According to r²SCAN, RhAl3 (space group Pm-3n) has a Poisson's ratio (Hill average) of 0.233, a longitudinal speed of sound in a polycrystal of 7.308 km/s, a transverse speed of sound in a polycrystal of 4.312 km/s and an elastic Debye temperature of 584.3 K. At the r²SCANh level, Ba2AlBiO6 (space group Fm-3m) shows a calculated band gap of 1.22 eV. At the r²SCAN level, TiMo2 (space group Cmmm) shows an electron-phonon coupling constant λ of 0.715 and an electrons' mean free path at 300 K of 4.239 nm. At the GGA-PBEsol level, ordered MoSi$_{0.5}$Ge$_{1.5}$ (space group Amm2) shows a longitudinal speed of sound in a polycrystal of 6.894 km/s, a transverse speed of sound in a polycrystal of 4.327 km/s and an elastic Debye temperature of 582.5 K.